Relaxed structures from a DFT study of these cases:
- an O vacancy with added 2 H near the interface of Al2O3 on In0.5Ga0.5As(110)
- an O vacancy near the interface of Al2O3 on In0.5Ga0.5As(110)

They can include metastable forms and reference structures, such as a clean host or a free molecule. Learned potentials proposed many of the starting structures, and made any amorphous part.

A periodic cell (Al60As54Ga30H6In24O89, charge +1, net moment 1 μB), relaxed in r2SCAN:
263
Lattice="11.849 0 0 0 12.4576 0 0.4713 -0.3127 30.4117" pbc="T T T"
As 1.608 4.071 0.147
As 1.593 8.181 0.193
As 7.347 8.244 0.169
As 1.573 12.358 0.337
As 7.825 4.117 0.411
Ga 3.054 6.133 0.484
Ga 9.075 1.883 0.636
Ga 8.888 6.444 0.66
Ga 8.916 10.032 0.714
As 7.711 12.27 0.793
Ga 2.688 2.02 0.871
Ga 2.694 10.241 0.85
H 8.499 12.28 2.088
In 0.184 4.073 2.361
In 0.241 8.168 2.442
In 6.091 4.099 2.464
In 6.035 8.151 2.453
In 0.127 12.292 2.524
As 4.415 2.057 2.611
As 4.409 6.1 2.571
As 10.407 6.148 2.571
As 4.379 10.192 2.629
As 10.454 1.973 2.65
As 10.404 10.182 2.653
In 5.809 12.341 2.683
As 1.658 4.041 4.581
As 7.62 4.023 4.612
Ga 8.992 6.105 4.637
As 1.712 8.141 4.623
As 7.588 8.156 4.593
As 1.699 12.319 4.643
Ga 8.959 1.938 4.662
Ga 3.03 1.978 4.692
Ga 3.096 6.074 4.652
Ga 3.039 10.229 4.713
Ga 8.947 10.229 4.661
As 7.56 12.319 4.672
As 10.32 1.914 6.746
In 6.025 3.995 6.708
In 11.916 3.996 6.668
As 4.415 6.057 6.737
As 10.323 6.071 6.729
In 6.011 8.134 6.696
In 11.919 8.146 6.661
As 10.323 10.229 6.715
In 11.927 12.306 6.698
As 4.398 1.935 6.765
As 4.422 10.22 6.759
In 5.998 12.315 6.776
Ga 3.006 1.92 8.821
Ga 8.965 1.901 8.836
As 1.629 3.98 8.792
As 7.606 3.972 8.817
Ga 3.013 6.048 8.771
Ga 8.965 6.054 8.809
As 1.655 8.132 8.758
As 7.606 8.128 8.79
Ga 3.026 10.204 8.799
Ga 8.961 10.214 8.777
As 1.662 12.286 8.795
As 7.598 12.29 8.852
As 4.405 6.016 10.815
In 11.908 8.119 10.832
As 4.42 10.181 10.849
As 4.37 1.891 10.909
In 5.996 3.94 10.889
In 11.905 3.952 10.899
As 10.309 6.035 10.908
In 5.993 8.092 10.856
As 10.298 10.199 10.854
In 5.973 12.29 10.912
In 11.914 12.273 10.868
As 10.295 1.881 10.958
Ga 8.832 10.199 12.845
Ga 3.066 6.005 12.863
As 1.703 8.082 12.877
Ga 3.09 10.149 12.913
As 1.735 12.227 12.917
Ga 3.059 1.887 13.015
Ga 8.903 1.864 13.04
As 1.684 3.947 12.973
As 7.539 3.947 13.031
Ga 8.905 6.011 12.959
As 7.534 8.083 12.981
As 7.488 12.279 13.056
In 11.807 8.069 14.811
As 10.213 10.109 14.832
In 11.853 12.152 14.846
As 4.325 6.017 14.984
As 10.287 5.96 15.012
As 4.404 10.157 15.031
As 10.438 1.846 15.066
In 11.992 3.966 15.087
In 5.955 8.044 15.09
As 4.42 1.896 15.168
In 6 3.958 15.174
In 6.038 12.236 15.307
Ga 2.571 6.381 16.683
Ga 2.715 9.949 16.794
As 1.751 -0.103 16.906
Ga 8.865 9.91 16.904
Ga 2.854 2.13 17.062
As 7.933 3.692 17.089
Ga 8.993 5.926 17.123
As 1.035 8.217 17.107
As 7.944 12.202 17.167
As 1.484 4.242 17.335
As 7.44 7.878 17.281
H 10.922 10.882 17.323
Ga 9.735 1.827 17.448
H 10.013 9.348 18.163
H 3.458 9.627 18.224
O 3.588 6.738 18.261
H 7.207 3.751 18.415
Al 11.618 11.806 18.351
O 10.87 2.988 18.524
O 10.58 0.636 18.89
O 3.461 1.594 18.894
O 9.974 5.656 18.919
O 5.056 4.21 19.122
Al 11.382 4.592 19.209
Al 2.259 0.24 19.329
Al 3.887 5.456 19.411
Al 3.894 8.069 19.407
O 5.272 9.191 19.539
O 0.834 11.275 19.644
O 5.943 11.97 19.57
Al 7.065 8.633 19.711
Al 9.795 9.252 19.788
O 8.001 10.127 19.771
Al 11.233 1.931 19.989
Al 4.112 2.833 19.986
O 8.765 7.855 19.978
O 2.854 4.231 20.208
Al 4.921 10.792 20.238
O 3.221 11.369 20.231
O 1.175 1.445 20.263
Al 9.006 6.207 20.303
O 2.309 8.447 20.284
O 6.034 2.438 20.438
Al 6.308 4.158 20.4
O 0.714 5.761 20.379
O 4.579 6.731 20.446
Al 1.897 10.186 20.471
Al 6.341 0.753 20.639
O 7.373 5.549 20.552
O 11.35 8.607 20.643
O 10.998 3.685 20.805
O 10.136 10.738 20.819
Al 0.836 7.47 20.863
Al 8.454 11.239 21.01
O 8.069 0.537 21.072
Al 1.72 4.711 21.473
O 6.725 8.108 21.458
O 10.666 1.224 21.628
O 3.631 2.248 21.646
Al 5.935 6.494 21.593
Al 1.95 1.88 21.782
O 5.428 4.654 21.862
O 9.857 6.029 21.891
O 5.328 0.497 22.022
Al 11.258 10.012 21.977
O 5.08 10.334 22.002
O 1.244 10.062 22.114
Al 9.009 1.467 22.215
Al 10.219 4.294 22.266
O 1.226 3.294 22.496
O 8.771 3.204 22.598
Al 6.522 9.432 22.605
O 7.844 10.64 22.553
O 2.664 5.539 22.699
O 0.616 7.15 22.684
O 1.499 0.57 22.905
Al 11.552 0.481 22.968
Al 4.909 2.043 22.968
Al 10.681 7.234 23.016
Al 4.769 11.697 23.146
O 5.224 6.684 23.184
O 10.483 8.958 23.189
Al 4.361 5.117 23.324
O 11.097 11.329 23.303
O 9.012 0.562 23.746
O 11.191 4.471 23.712
Al 1.986 9.742 23.688
O 2.917 8.266 23.822
O 6.489 1.999 23.893
Al 1.998 6.7 23.915
O 4.339 3.497 24.026
O 4.133 0.802 24.112
Al 7.623 3.324 24.117
O 3.234 10.97 24.091
O 6.125 8.838 24.199
Al 7.932 11.593 24.202
O 6.187 11.697 24.168
O 11.33 1.663 24.267
Al 0.578 3.116 24.258
Al 4.55 7.741 24.404
Al 2.393 0.639 24.461
O 6.984 4.797 24.641
O 10.166 6.782 24.63
Al 10.73 10.123 24.602
O 2.127 2.319 24.922
O 3.612 6.101 24.905
O 0.729 9.767 24.897
O 8.89 10.344 25
Al 9.773 1.45 25.131
Al 5.868 0.619 25.301
O 8.892 2.966 25.325
Al 11.27 5.403 25.268
O 0.937 6.466 25.391
Al 3.737 2.889 25.566
O 12.136 3.898 25.842
O 7.603 0.31 25.898
Al 6.571 8.569 25.905
Al 3.335 11.064 25.93
O 2.105 -0.122 26.017
O 7.548 7.072 26.053
O 4.839 8.226 26.14
Al 9.299 7.085 26.158
O 4.981 1.841 26.348
Al 6.886 5.367 26.267
O 4.922 11.544 26.322
O 10.802 10.337 26.389
Al 3.808 5.683 26.636
O 3.014 4.061 26.733
O 10.157 1.436 26.821
O 10.221 5.691 26.757
O 2.542 9.76 26.806
Al 0.678 9.982 26.762
Al 9.008 10.129 26.808
O 7.141 9.869 26.948
O 5.402 5.474 27.047
Al 9.01 3.092 27.123
Al 1.206 6.863 27.151
Al 1.35 3.72 27.257
O 9.465 8.404 27.309
O 2.921 7.016 27.446
O 7.767 4.355 27.46
Al 3.751 8.619 27.52
O 12.175 8.319 27.59
Al 7.896 0.338 27.654
Al 5.754 10.785 27.71
Al 1.785 0.37 27.788
O 0.967 2.017 27.789
O 0.525 11.514 27.937
O 0.759 5.313 27.951
O 9.094 11.516 27.971
Al 4.953 1.263 28.109
Al 11.112 1.885 28.224
O 8.036 2.002 28.156
O 6.276 -0.075 28.316
O 3.39 0.602 28.314
O 10.419 3.531 28.284
Al 10.871 5.24 28.348
O 4.733 9.637 28.497
Al 10.693 8.283 28.635
Al 6.979 3.344 28.811
Al 10.746 11.515 28.774
O 5.448 2.634 29.012
O 10.525 6.628 29.358
O 10.706 0.746 29.487
O 10.593 9.849 29.492
H 4.588 5.83 29.742

A periodic cell (Al60As54Ga30H6In24O89, charge +1, net moment 1 μB), relaxed in r2SCAN:
263
Lattice="11.849 0 0 0 12.4576 0 0.4713 -0.3127 30.4117" pbc="T T T"
As 1.636 4.134 0.12
As 7.335 8.26 0.14
As 1.601 8.242 0.16
As 1.625 -0.002 0.286
As 7.804 4.157 0.424
Ga 3.065 6.203 0.466
Ga 9.046 1.907 0.629
Ga 8.877 6.462 0.644
Ga 8.905 10.029 0.698
Ga 2.749 2.111 0.843
Ga 2.722 10.306 0.765
As 7.705 12.287 0.776
H 8.512 12.3 2.059
In 0.19 4.141 2.319
In 0.243 8.234 2.403
In 6.026 8.22 2.42
In 0.132 12.366 2.447
In 6.085 4.184 2.462
As 10.412 6.213 2.542
As 10.459 2.041 2.608
As 4.434 2.133 2.601
As 4.401 6.178 2.558
As 4.378 10.267 2.571
As 10.412 10.251 2.61
In 5.811 12.409 2.651
As 1.656 4.133 4.541
As 7.594 8.252 4.545
As 1.697 -0.047 4.572
As 7.563 -0.043 4.63
Ga 8.959 2.033 4.608
As 7.627 4.122 4.585
Ga 3.084 6.169 4.627
Ga 8.997 6.2 4.6
As 1.707 8.234 4.584
Ga 3.034 10.321 4.647
Ga 8.949 10.327 4.609
Ga 3.023 2.07 4.654
In 11.925 -0.036 6.623
In 11.915 4.112 6.621
In 6.006 8.248 6.636
In 11.914 8.263 6.619
In 5.992 -0.028 6.724
As 4.395 2.049 6.719
As 10.322 2.031 6.676
In 6.014 4.113 6.661
As 4.407 6.175 6.704
As 10.326 6.188 6.686
As 4.418 10.334 6.687
As 10.324 10.347 6.652
As 1.662 -0.034 8.713
Ga 8.959 2.043 8.743
As 1.633 4.121 8.739
Ga 3.005 6.193 8.736
As 1.643 8.27 8.716
As 7.601 8.263 8.726
Ga 3.018 10.339 8.718
Ga 8.949 10.349 8.695
As 7.594 -0.028 8.79
Ga 3.005 2.057 8.772
As 7.6 4.114 8.756
Ga 8.96 6.192 8.752
In 5.964 -0.012 10.844
In 11.894 -0.031 10.764
As 10.294 2.051 10.835
In 5.982 4.12 10.815
In 11.907 4.117 10.838
As 4.386 6.187 10.788
In 5.99 8.247 10.79
In 11.897 8.275 10.794
As 4.421 10.337 10.75
As 10.285 10.349 10.759
As 4.376 2.056 10.853
As 10.299 6.188 10.854
Ga 8.811 10.367 12.734
As 1.738 -0.058 12.79
Ga 3.049 6.215 12.848
As 1.692 8.287 12.843
Ga 3.114 10.33 12.816
Ga 3.043 2.045 12.943
Ga 8.872 2.06 12.867
As 1.704 4.129 12.907
Ga 8.898 6.189 12.905
As 7.512 8.246 12.927
As 7.493 0.007 12.97
As 7.489 4.131 12.97
In 11.802 -0.056 14.644
As 10.24 10.333 14.691
As 10.383 2.085 14.834
As 10.36 6.192 14.928
In 11.885 8.327 14.861
As 4.476 10.397 14.887
In 11.973 4.134 14.973
As 4.253 6.216 15.015
In 5.83 4.1 15.052
In 5.964 8.24 15.073
As 4.294 1.986 15.151
In 6.132 0.016 15.262
Ga 2.892 10.26 16.723
Ga 8.96 10.517 16.744
Ga 2.491 6.454 16.768
As 1.429 -0.108 16.861
As 7.796 3.968 16.877
Ga 9.298 1.929 17.01
Ga 8.979 6.118 16.952
Ga 2.67 2.074 17.055
As 7.656 8.213 17.148
As 1.223 8.489 17.132
As 1.315 4.226 17.343
As 7.717 0.074 17.419
H 3.771 10.414 18.027
H 7.139 3.969 18.235
Al 11.508 11.239 18.299
O 3.519 6.629 18.361
O 10.58 2.461 18.452
H 10.665 9.717 18.572
O 3.397 1.437 18.845
O 9.883 5.41 18.816
Al 11.09 4.135 18.93
O 5.013 4.061 19.138
O 10.628 0.017 19.311
Al 2.2 0.074 19.286
Al 3.813 5.276 19.438
O 0.953 11.042 19.532
Al 3.909 7.849 19.592
Al 7.148 8.491 19.61
O 5.204 9.042 19.564
O 8.183 9.923 19.625
O 8.866 7.685 19.907
Al 9.858 9.154 19.91
Al 11.174 1.632 20
Al 4.062 2.651 19.973
O 6.33 11.517 20.109
H 10.428 11.883 20.09
O 2.82 4.035 20.226
O 1.133 1.254 20.259
Al 9.043 6.027 20.257
O 3.27 11.313 20.319
O 5.976 2.267 20.387
Al 6.275 4 20.407
O 2.38 8.392 20.395
Al 4.907 10.593 20.399
O 7.38 5.388 20.528
O 0.883 5.766 20.537
O 4.584 6.494 20.508
Al 1.952 10.112 20.582
O 10.949 3.503 20.653
Al 6.375 0.644 20.776
O 11.365 8.524 20.813
Al 8.16 11.138 20.855
Al 0.897 7.412 21.02
O 10.013 10.662 21.008
O 8.109 0.494 21.113
O 6.747 7.962 21.374
Al 1.744 4.604 21.521
O 3.587 2.084 21.648
Al 5.989 6.321 21.603
O 10.692 1.125 21.717
Al 1.889 1.742 21.786
O 5.495 4.489 21.927
O 9.908 5.896 21.854
O 5.306 0.381 22.098
Al 11.225 9.934 22.096
Al 10.297 4.16 22.208
O 1.242 10.005 22.195
O 4.989 10.147 22.154
Al 9.033 1.38 22.276
O 1.165 3.164 22.492
O 7.741 10.445 22.458
O 8.802 3.125 22.608
Al 6.464 9.21 22.594
O 2.691 5.397 22.78
O 0.641 7.109 22.82
O 1.447 0.477 22.973
Al 4.854 1.944 23.001
Al 10.689 7.128 23.033
Al 11.507 0.39 23.113
O 5.238 6.605 23.167
O 10.463 8.849 23.285
Al 4.788 11.588 23.278
Al 4.402 5.014 23.381
O 11.101 11.222 23.418
O 8.965 0.398 23.74
O 11.197 4.362 23.709
Al 1.999 9.641 23.771
O 6.499 1.951 23.884
O 2.943 8.165 23.879
O 4.312 3.383 24.047
Al 2.024 6.591 23.97
Al 7.977 11.349 24.009
Al 7.633 3.298 24.114
O 4.123 0.717 24.162
O 6.17 8.71 24.232
O 3.228 10.89 24.179
O 6.28 11.672 24.237
Al 0.511 2.973 24.309
O 11.201 1.557 24.38
Al 4.577 7.63 24.448
Al 2.382 0.526 24.506
O 10.147 6.646 24.633
O 6.91 4.733 24.655
Al 10.749 10.005 24.687
O 2.096 2.212 24.956
O 3.684 6.006 24.951
O 0.735 9.647 24.974
O 8.891 10.252 25.019
Al 6.053 0.672 25.288
Al 9.529 1.263 25.251
Al 11.274 5.301 25.279
O 8.852 2.912 25.355
O 0.957 6.355 25.431
Al 3.721 2.77 25.587
O 12.121 3.807 25.876
O 7.757 0.463 25.98
Al 6.588 8.488 25.954
Al 3.349 11.013 26.026
O 2.085 -0.208 26.075
O 7.554 6.984 26.084
Al 9.307 6.992 26.172
O 4.86 8.153 26.18
O 5.052 1.79 26.346
Al 6.874 5.293 26.295
O 4.959 11.431 26.352
O 10.803 10.284 26.451
Al 3.824 5.585 26.69
O 3.021 3.966 26.75
O 10.238 5.616 26.782
Al 0.694 9.917 26.825
Al 9.003 10.068 26.841
O 10.118 1.407 26.895
O 2.557 9.691 26.878
O 7.162 9.795 26.983
O 5.415 5.394 27.129
Al 9.022 3.041 27.166
Al 1.218 6.791 27.174
Al 1.351 3.648 27.282
O 9.474 8.33 27.305
O 7.776 4.304 27.478
O 2.936 6.938 27.467
O 12.18 8.244 27.613
Al 3.772 8.545 27.57
Al 5.78 10.718 27.743
Al 7.947 0.334 27.751
O 0.974 1.954 27.84
Al 1.791 0.303 27.865
O 0.771 5.248 27.976
O 0.534 11.436 27.991
O 9.095 11.459 28.002
Al 4.996 1.204 28.1
O 6.312 -0.128 28.325
O 3.434 0.54 28.263
Al 11.117 1.836 28.265
O 8.058 1.991 28.277
O 10.431 3.483 28.343
Al 10.887 5.184 28.378
O 4.761 9.568 28.547
Al 10.691 8.226 28.641
Al 6.963 3.332 28.841
Al 10.75 11.461 28.793
O 5.444 2.58 29.029
O 10.526 6.58 29.375
O 10.712 0.688 29.517
O 10.589 9.792 29.496
H 4.616 5.903 29.739

A periodic cell (Al60As54Ga30H6In24O89, charge +2), relaxed in r2SCAN:
263
Lattice="11.849 0 0 0 12.4576 0 0.4713 -0.3127 30.4117" pbc="T T T"
As 1.602 4.122 0.136
As 7.329 8.274 0.138
As 1.574 8.234 0.175
As 1.591 12.436 0.307
As 7.803 4.175 0.43
Ga 3.034 6.19 0.475
Ga 9.043 1.929 0.63
Ga 8.874 6.482 0.647
Ga 8.897 10.051 0.699
Ga 2.684 10.296 0.812
As 7.697 12.303 0.777
Ga 2.7 2.093 0.87
H 8.496 12.316 2.064
In 0.157 4.126 2.334
In 0.218 8.222 2.418
In 6.007 8.201 2.414
In 6.061 4.164 2.454
In 0.099 12.349 2.47
As 10.431 2.026 2.631
As 4.407 2.111 2.612
As 4.377 6.159 2.563
As 10.388 6.203 2.558
As 4.353 10.243 2.603
As 10.383 10.234 2.635
In 5.787 12.387 2.646
Ga 8.922 1.993 4.622
As 1.629 4.095 4.553
As 7.59 4.081 4.592
Ga 3.055 6.132 4.631
Ga 8.959 6.162 4.607
As 1.678 8.198 4.602
As 7.558 8.214 4.558
Ga 8.912 10.287 4.632
As 1.665 12.372 4.596
As 7.527 12.374 4.64
Ga 2.992 2.03 4.665
Ga 3.003 10.284 4.676
In 11.875 4.055 6.622
In 5.965 8.193 6.643
In 11.873 8.206 6.625
In 11.883 12.361 6.639
As 4.355 1.99 6.738
As 10.283 1.972 6.695
In 5.973 4.055 6.662
As 4.37 6.119 6.717
As 10.285 6.129 6.699
As 4.376 10.276 6.729
As 10.281 10.287 6.692
In 5.951 12.369 6.728
As 1.587 4.044 8.75
Ga 2.96 6.117 8.739
As 1.595 8.192 8.733
As 7.557 8.187 8.743
Ga 8.901 10.273 8.737
As 1.612 12.342 8.743
Ga 2.953 1.977 8.778
Ga 8.911 1.964 8.754
As 7.552 4.034 8.767
Ga 8.911 6.113 8.755
Ga 2.97 10.259 8.756
As 7.547 12.351 8.805
In 5.922 4.014 10.812
In 11.844 4.017 10.83
As 4.345 6.098 10.794
In 5.948 8.161 10.8
In 11.84 8.18 10.797
As 4.364 10.239 10.812
As 10.228 10.255 10.83
In 5.912 12.344 10.847
In 11.84 12.328 10.788
As 10.237 1.947 10.858
As 4.318 1.95 10.868
As 10.242 6.092 10.865
Ga 2.989 6.097 12.827
Ga 8.769 10.275 12.82
As 1.678 12.276 12.833
Ga 2.975 1.934 12.942
Ga 8.825 1.937 12.891
As 1.646 4.018 12.899
Ga 8.82 6.055 12.892
As 7.475 8.14 12.948
As 1.628 8.172 12.857
Ga 3.051 10.21 12.878
As 7.418 -0.107 12.998
As 7.426 3.998 12.975
In 11.779 12.279 14.717
In 11.761 8.153 14.812
As 10.177 10.223 14.839
As 10.371 1.968 14.853
As 10.264 6.031 14.908
In 11.946 4.029 14.977
As 4.182 6.068 14.995
In 5.869 8.078 15.032
As 4.382 10.235 15.006
In 5.795 3.985 15.066
As 4.236 1.881 15.16
In 6.037 -0.098 15.276
Ga 8.545 10.277 16.652
Ga 2.455 6.332 16.761
Ga 2.731 9.849 16.772
As 7.76 3.861 16.899
As 1.547 12.164 16.915
Ga 9.288 1.862 17.018
Ga 8.964 6.004 16.976
Ga 2.695 2.047 17.095
As 0.975 8.204 17.13
As 7.502 8.022 17.168
As 1.297 4.137 17.344
As 7.676 -0.023 17.409
H 3.528 9.509 18.175
H 7.133 3.806 18.268
O 3.533 6.656 18.288
H 10.655 10.004 18.388
Al 11.698 11.343 18.441
O 10.553 2.481 18.454
O 9.879 5.433 18.775
O 3.454 1.492 18.861
Al 11.079 4.15 18.91
O 5.058 4.13 19.124
O 10.675 0.084 19.28
Al 2.292 0.137 19.357
Al 3.885 5.378 19.436
Al 3.959 8 19.402
Al 7.202 8.539 19.621
O 5.356 9.125 19.562
O 8.246 9.979 19.563
O 1.022 11.136 19.712
O 8.96 7.753 19.839
Al 9.919 9.238 19.851
Al 11.203 1.7 20.009
Al 4.104 2.743 19.98
O 6.422 11.591 20.122
H 10.428 11.947 20.054
O 1.177 1.337 20.247
O 2.874 4.133 20.21
Al 9.084 6.096 20.238
O 3.391 11.328 20.245
O 6.017 2.34 20.404
Al 6.325 4.076 20.389
O 4.67 6.652 20.397
O 2.447 8.429 20.362
Al 5.025 10.639 20.423
O 7.428 5.462 20.492
O 0.894 5.825 20.501
O 10.959 3.557 20.637
Al 2.081 10.136 20.627
O 11.456 8.648 20.689
Al 6.427 0.719 20.801
Al 8.201 11.2 20.82
O 10.07 10.733 20.944
Al 0.947 7.478 20.966
O 8.167 0.567 21.102
O 6.858 8.016 21.382
Al 1.775 4.687 21.495
O 3.616 2.152 21.639
Al 6.006 6.416 21.558
O 10.733 1.181 21.708
Al 1.916 1.829 21.789
O 9.948 5.964 21.83
O 5.508 4.596 21.875
Al 11.301 10.004 22.042
O 5.315 0.422 22.078
Al 10.323 4.226 22.201
O 1.321 10.035 22.206
O 5.053 10.187 22.16
Al 9.077 1.446 22.28
O 7.804 10.507 22.429
O 1.184 3.25 22.471
O 8.836 3.188 22.605
Al 6.541 9.257 22.602
O 2.728 5.468 22.755
O 0.675 7.173 22.773
O 1.485 0.546 22.957
Al 4.885 1.99 22.998
Al 10.732 7.179 23.027
Al 11.545 0.448 23.109
O 5.255 6.69 23.122
O 10.511 8.908 23.204
Al 4.825 11.631 23.28
Al 4.442 5.086 23.36
O 11.151 11.271 23.375
O 9.017 0.453 23.735
O 11.22 4.436 23.702
Al 2.048 9.687 23.79
O 6.532 1.994 23.864
Al 2.057 6.653 23.947
O 2.982 8.215 23.879
O 4.354 3.446 24.019
Al 8.024 11.406 23.992
Al 7.655 3.349 24.116
O 4.154 0.764 24.151
O 6.231 8.756 24.229
O 3.279 10.933 24.179
O 6.326 11.722 24.213
Al 0.539 3.045 24.3
O 11.238 1.621 24.369
Al 4.621 7.688 24.433
Al 2.414 0.603 24.495
O 6.924 4.785 24.648
O 10.189 6.731 24.632
Al 10.784 10.048 24.644
O 2.134 2.29 24.929
O 3.735 6.056 24.932
O 0.761 9.685 24.958
O 8.928 10.286 24.984
Al 6.07 0.695 25.301
Al 9.561 1.32 25.253
Al 11.308 5.369 25.276
O 8.879 2.966 25.35
O 0.994 6.418 25.412
Al 3.76 2.849 25.57
O 12.152 3.871 25.866
O 7.79 0.506 25.97
Al 6.63 8.54 25.953
Al 3.391 11.09 26.025
O 2.114 -0.141 26.056
O 7.592 7.036 26.083
Al 9.343 7.058 26.176
O 4.896 8.215 26.16
O 5.069 1.845 26.334
Al 6.904 5.348 26.292
O 5.008 11.524 26.329
O 10.833 10.345 26.408
O 3.05 4.031 26.738
Al 3.859 5.649 26.678
O 10.275 5.679 26.776
Al 0.715 9.976 26.807
Al 9.046 10.13 26.819
O 10.153 1.469 26.893
O 2.587 9.763 26.858
O 7.201 9.861 26.963
O 5.447 5.461 27.126
Al 9.053 3.099 27.165
Al 1.249 6.854 27.162
Al 1.381 3.707 27.274
O 9.509 8.396 27.306
O 2.967 7.007 27.447
O 7.805 4.359 27.473
Al 3.804 8.61 27.54
O 12.208 8.306 27.606
Al 7.981 0.387 27.745
Al 5.821 10.782 27.726
Al 1.81 0.358 27.844
O 1 2.009 27.826
O 0.805 5.309 27.967
O 0.55 11.495 27.976
O 9.135 11.514 27.992
Al 5.009 1.255 28.094
O 6.342 -0.068 28.316
O 3.452 0.568 28.266
Al 11.144 1.896 28.271
O 8.086 2.044 28.267
O 10.46 3.544 28.341
Al 10.92 5.244 28.375
O 4.794 9.633 28.51
Al 10.724 8.28 28.647
Al 6.983 3.379 28.829
Al 10.776 11.515 28.809
O 5.461 2.636 29.006
O 10.544 6.632 29.376
O 10.727 0.746 29.523
O 10.609 9.843 29.508
H 4.577 5.887 29.741
